formula & case & method & remark & molecular adsorption energy (negative if bound) [eV] \\
\hline
dried a-SiO$_{2}$ with strained, exposed Si sites and 1.4 free OH/nm² & SiHCl3 adsorbed, 1.45 nm² cell & rev-vdW-DF2//r2SCAN+rVV10 & not checked against measurements; one patch of a glass that a learned potential made; the slab has a lower form & -0.51 \\
W (110), bare & acetic acid adsorbed, 1.13 nm² cell & RPBE//r2SCAN+rVV10 & not checked against measurements; the adsorbed molecule has a nearly broken bond & -0.62 \\
Ru (0001), bare & (cyclopentadienyl)tris(dimethylamido)hafnium adsorbed on a full inhibitor layer of methanesulfonic acid (bound by MeSO3H → CH3SO3* + ½ H2; 5.7 per nm²), 1.57 nm² cell & rev-vdW-DF2//r2SCAN+rVV10 & not checked against measurements & -0.64 \\
a-Al$_{2}$O$_{3}$ with a surface OH coverage of 7.2 per nm² & bis(ethylcyclopentadienyl)ruthenium adsorbed on a full inhibitor layer of aniline (bound by aniline + OH* → C6H6N* + H2O; 4.5 per nm²), less one molecule per cell,, 1.11 nm² cell & ωB97M-V//r2SCAN+rVV10 & not checked against measurements; crowded by its periodic images; one patch of a glass that a learned potential made; the slab has a lower form & -0.84 \\
(0001) face of beta-Si$_{3}$N$_{4}$ carrying 6.0 silicon-hydrogen bonds and 6.0 NH groups per square nanometre & HfCl4 adsorbed, 1.50 nm² cell & optB88-vdW//r2SCAN+rVV10 & not checked against measurements & -0.73 \\
amorphous HfO2 with 6.7 OH per nm² & tetrakis(dimethylamido)hafnium adsorbed on a full inhibitor layer of trichloro(propyl)silane (bound by Si(nPr)Cl3 + H* → SiC3H7Cl2* + HCl; 2.5 per nm²), less one molecule per cell,, 1.19 nm² cell & HSE06-D3(BJ)//r2SCAN+rVV10 & not checked against measurements; one patch of a glass that a learned potential made & -1.14 \\